At the r2SCAN+U level, pyroxmangite (MnSiO3) in #2 shows a shear modulus of elasticity of 47 GPa and a tensile modulus of 122 GPa.

At the r2SCAN+U level, Ca7Ni12ReO32 in #8 shows a shear modulus of elasticity of 52 GPa and a tensile modulus of 136 GPa.

According to r2SCAN+rVV10, Mg2Hg2Te3Se in #5 has a shear modulus of elasticity of 13 GPa and a tensile modulus of 36 GPa.

According to DFT (r2SCAN), PdV2O6 in #2 has a shear modulus of elasticity of 41 GPa and a tensile modulus of 103 GPa.

At the r2SCAN+rVV10 level, Mg3CdS4 in #65 shows a shear modulus of elasticity of 52 GPa and a tensile modulus of 129 GPa.

According to DFT (r2SCAN), BaZnOSe in #186 has a shear modulus of elasticity of 25 GPa and a tensile modulus of 66 GPa.

At the r2SCAN+U level, NiMnV4O12 in #2 shows a shear modulus of elasticity of 44 GPa and a tensile modulus of 109 GPa.

At the DFT (r2SCAN) level, LaGaAl3 in #107 shows a shear modulus of elasticity of 34 GPa and a tensile modulus of 90 GPa.